Calculated properties

[hybrid DFT (HSE06)] silicon, vanadium in an interstitial position, charge +1, spin 2, about D2d symmetry, nucleus: Si with 4 Si at 2.35 to 2.36 Å, 4.52 Å from the atom with the most spin, mean of 8 alike (remark: the ground state is unsure; the isotropic part lacks core polarization): ²⁹Si Fermi contact term = -3.44 MHz, A_dip(²⁹Si) (A∥ = A_iso + 2A_dip) = -0.13 MHz